DFT results

* dhcp Pd (P63/mmc), +1.6% uniaxial strain along [11-20]: r2SCAN meta-GGA (remark: without LO-TO splitting) top zone-centre optical mode 220 cm-1
* LuScB2O6 (R-3), on the lattice of LuAlB2O6: DD-RSH-CAM computed electronic band gap 9.54 eV
* Y4BiAsO4 (Cmmm): MACE-MPA-0 (machine-learned potential) arithmetic mean of the Voigt and Reuss shear moduli 30.50 GPa, Hill Young's modulus E_H 81.94 GPa, maximum phonon frequency at Γ (simulation cell) 582.5 cm-1, Hill-averaged Poisson ratio 0.343, speed of sound (longitudinal, polycrystalline) 4.626 km/s, transverse sound velocity v_t of the polycrystalline aggregate 2.260 km/s
* Ga4PAsSb2 (Pmm2), -0.75% uniaxial strain along [010]: r2SCAN meta-GGA (remark: without LO-TO splitting) top zone-centre optical mode 331 cm-1
* MgZn3S3Se (Amm2), -1% biaxial strain in the (001) plane: r2SCAN meta-GGA strain energy 1.065 meV atom⁻¹, mean in-plane normal stress in the tension-positive convention -0.818 GPa
* CaLa2In (P4/mmm): DFT (PBEsol) lowest zone-centre optic mode frequency (negative when imaginary) 70.01 cm-1
* SnGe5Se5Te (P3m1): DFT (PBEsol) volume 23.3 Å^3/atom
* MnCo5Ni2 (I4/mmm): DFT (PBEsol) E_f 0.02 eV atom⁻¹
* As4SeS3Cl4 (Cm): HSE06+D3(BJ) electron band mass 0.47 m₀
* Ge2Si3 (Cm): DFT (PBEsol) lowest zone-centre optic mode frequency (negative when imaginary) 76.93 cm-1
* HfNb3CN3 (Pm-3m): DFT-LDA Hill-averaged Poisson ratio 0.280, speed of sound (longitudinal, polycrystalline) 7.597 km/s, transverse sound velocity v_t of the polycrystalline aggregate 4.199 km/s, Debye temperature (elastic) 629.7 K
* RbCs2OCl (P4/mbm): r2SCAN meta-GGA E_f -1.52 eV atom⁻¹
* BaTaNO2 (P4mm): mBJ computed direct band gap 2.819 eV
* RbScTe2 (P63/mmc), +1.6% biaxial strain in the (0001) plane, other dimensions held: DFT (PBEsol) lowest zone-centre optic mode frequency (negative when imaginary) 30.28 cm-1, ⟨ε_∞⟩ 8.149, polarization-averaged long-wavelength refractive index 2.855
* LaCu2Al (R-3m): r2SCAN meta-GGA lowest zone-centre optic mode frequency (negative when imaginary) 96.76 cm-1
* MgHg2Se3 (P63mc): r2SCAN meta-GGA (remark: doubtful: the gap is so narrow that the bands may be inverted) electron band mass 0.03 m₀